| crystal | symmetry | system | functional | remark | result |
|---|---|---|---|---|---|
| cubic gallium arsenide | F-43m | Au on Ga's site at the As core of the 90° Shockley partial, Burgers vector 1/6⟨112⟩, line along ⟨110⟩, glide plane (111), core structure: glide set, with the double-period reconstruction, one defect per 16.0 Å of line | r²SCAN | - | distance between Au and its closest neighboring atom at the core, charge -2 2.49 angstrom; net atomic charge of Au at the dislocation core from Löwdin population analysis, charge state -2 0.61 e; distance of the lowest-energy site from the dislocation core centre, charge state -2 0.8 angstrom; excess Voronoi volume, in the undecorated dislocation core, of the lowest-energy site for defect charge -2 3.0 % |
| interstitial Au in a-SiCN:H with 39 at.% H | - | charge +1, mean over cells' lowest sites | r²SCAN | this method missed its lab check; the glass is a bond-switching model | nearest-neighbor distance of Au 1.82 angstrom |